Simulation summary

Task: estimate the rev-vdW-DF2 result for Sc(acac)3 adsorbed on Al/Sc-terminated Al3Sc(111) precovered with 10.3 Sc per nm² (2.03 nm² cell, acac: acetylacetonate) (remark: the surface itself rearranges; it may split as it lands).
Answer: shortest bond from adsorbate Sc to surface Sc 2.94 Å, d(C_ads–Sc_surf), shortest 2.15 Å, d(O_ads–Sc_surf), shortest 2.11 Å, d(H_ads–Sc_surf), shortest 2.11 Å, r$_{max}$(C–C), adsorbate-internal bonds 1.56 Å and maximum Sc-O bond length within the adsorbate 2.21 Å